1. CuZnBa2 [P4/mmm, No. 123]: r²SCAN+D3(BJ) V/N 32 A^3/atom
2. AuSi [Pnma, No. 62]: DFT-PBEsol V/N 18 A^3/atom
3. SnCu4Mg [F-43m, No. 216], +1% biaxial strain in the (001) plane: DFT-HSE06 V/N 15 A^3/atom
4. ordered Sr0.5Ca0.5AuGa [P-3m1, No. 164]: DFT-r2SCAN V/N 23 A^3/atom